Relaxed structures from a DFT study of the aqueous cleavage of the Ge-N bond of Ge(OH)3-NHGe(OH)3 (a cluster model of the oxidised surface of a nitride of Ge) by HF; 3 further explicit waters

They can include metastable forms and fragments. Learned potentials proposed many of the starting structures.

An intermediate (1 F, 2 Ge, 14 H, 1 N and 9 O atoms, singlet), relaxed in B3LYP-D4 in a continuum of water:
27
pbc="F F F"
O 0.482 1.901 1.958
Ge 0.534 2.135 0.18
O 1.545 3.549 -0.228
O -1.05 2.711 -0.359
N 1.062 0.586 -0.615
Ge 1.503 -1.015 0.144
O 3.043 -1.828 -0.267
O 0.313 -1.942 1.129
O 0.766 -2.022 -1.505
F 2.168 -0.247 1.692
O -2.617 0.456 -0.235
O -1.62 -1.247 -2.12
O -1.548 -0.144 2.169
H 1.163 1.243 2.208
H 2.489 3.379 -0.08
H -1.705 1.968 -0.362
H 0.782 0.523 -1.594
H 3.736 -1.567 0.361
H -0.152 -2.613 0.604
H 1.327 -1.969 -2.297
H -0.175 -1.734 -1.776
H -3.582 0.531 -0.19
H -2.317 0.198 0.681
H -2.011 -0.657 -1.423
H -2.242 -1.985 -2.214
H -0.926 -0.85 1.878
H -0.967 0.639 2.26
